Computed values

Hg8Se3STe4 (space group C2)
functional: GGA-PBEsol
mixing energy relative to Hg2SeTe and Hg2STe in the I-42d structure: 0.993 meV per atom

ordered HgSe0.25S0.25Te0.5 (space group #5)
functional: LAK
remark: doubtful: it includes the strain energy of another functional's geometry
mixing energy relative to Hg2SeTe and Hg2STe in the I-42d structure: 0.816 meV per atom